DFT results

Task: estimate the r²SCAN+U result for V2O3F3 (P1).
Answer: density 3.44 g/cm³ and energy above competing phases 23 meV/atom